Sr2ZnGa [No. 160] / PET-OMat-S (machine-learned potential) (remark: without LO-TO splitting) / maximum zone-center phonon frequency (no LO-TO splitting) 171 cm⁻¹
Co5Pt6 [No. 71] / DFT (PBEsol) (remark: without LO-TO splitting) / maximum zone-center phonon frequency (no LO-TO splitting) 280 cm⁻¹
TiNiGe [No. 187] / hybrid DFT (HSE06) (remark: without LO-TO splitting) / maximum zone-center phonon frequency (no LO-TO splitting) 298 cm⁻¹
CaMgCo4 [No. 216] / SevenNet-0 (machine-learned potential) (remark: without LO-TO splitting) / maximum zone-center phonon frequency (no LO-TO splitting) 277 cm⁻¹
ZrPdGe4 [No. 10] / PET-OMat-S (machine-learned potential) (remark: without LO-TO splitting) / maximum zone-center phonon frequency (no LO-TO splitting) 219 cm⁻¹
VNi2Si [P21/m] / SevenNet-l3i5 (machine-learned potential) (remark: without LO-TO splitting) / maximum zone-center phonon frequency (no LO-TO splitting) 392 cm⁻¹
CsNa2AsSe4 [No. 121] / PET-OMat-S (machine-learned potential) (remark: without LO-TO splitting) / maximum zone-center phonon frequency (no LO-TO splitting) 274 cm⁻¹
Ni3Au2AgGa2 [No. 38] / PET-OMat-S (machine-learned potential) (remark: without LO-TO splitting) / maximum zone-center phonon frequency (no LO-TO splitting) 220 cm⁻¹
NbCoPtAl [F-43m] / MACE-MPA-0 (machine-learned potential) (remark: without LO-TO splitting) / maximum zone-center phonon frequency (no LO-TO splitting) 258 cm⁻¹
AuInGa4Se8 [No. 111] / PET-OMAD-S (machine-learned potential) (remark: without LO-TO splitting) / maximum zone-center phonon frequency (no LO-TO splitting) 272 cm⁻¹
IrCu2Al3 [No. 164] / MACE-MPA-0 (machine-learned potential) (remark: without LO-TO splitting) / maximum zone-center phonon frequency (no LO-TO splitting) 325 cm⁻¹
Mn2Pt3Ni5 [No. 123] / MACE-MPA-0 (machine-learned potential) (remark: without LO-TO splitting) / maximum zone-center phonon frequency (no LO-TO splitting) 237 cm⁻¹
BaAg2 [No. 191] / DFT (PBEsol) (remark: without LO-TO splitting) / maximum zone-center phonon frequency (no LO-TO splitting) 134 cm⁻¹
Rb2ScSbS4 [No. 10] / SevenNet-0 (machine-learned potential) (remark: without LO-TO splitting) / maximum zone-center phonon frequency (no LO-TO splitting) 247 cm⁻¹
Ta2Ni2AlIn [No. 115] / DFT (PBEsol) (remark: without LO-TO splitting) / maximum zone-center phonon frequency (no LO-TO splitting) 322 cm⁻¹
LuCuP2 [No. 129] / SevenNet-0 (machine-learned potential) (remark: without LO-TO splitting) / maximum zone-center phonon frequency (no LO-TO splitting) 283 cm⁻¹
Mo2S2SeTe [No. 156] / MACE-MPA-0+D3(BJ) (machine-learned potential) (remark: without LO-TO splitting) / maximum zone-center phonon frequency (no LO-TO splitting) 422 cm⁻¹
L12 titanium trialuminide, -2% uniaxial strain along [110] / DFT (PBEsol) (remark: without LO-TO splitting) / maximum zone-center phonon frequency (no LO-TO splitting) 369 cm⁻¹
MgZr2Pt9 [P4/mmm] / DFT (PBEsol) (remark: without LO-TO splitting) / maximum zone-center phonon frequency (no LO-TO splitting) 289 cm⁻¹
Co2CuAl3 [No. 156] / EAM (force field) (remark: without LO-TO splitting) / maximum zone-center phonon frequency (no LO-TO splitting) 304 cm⁻¹
RuPt6Ni [P4/mmm] / SevenNet-0 (machine-learned potential) (remark: without LO-TO splitting) / maximum zone-center phonon frequency (no LO-TO splitting) 177 cm⁻¹
YLa2O4Cl [No. 123] / SevenNet-l3i5 (machine-learned potential) (remark: without LO-TO splitting) / maximum zone-center phonon frequency (no LO-TO splitting) 529 cm⁻¹
CaTcF6 [No. 149] / PET-MAD-S 1.6 (machine-learned potential) (remark: without LO-TO splitting) / maximum zone-center phonon frequency (no LO-TO splitting) 607 cm⁻¹
Zr6CSn [No. 148] / DFT (PBEsol) (remark: without LO-TO splitting) / maximum zone-center phonon frequency (no LO-TO splitting) 588 cm⁻¹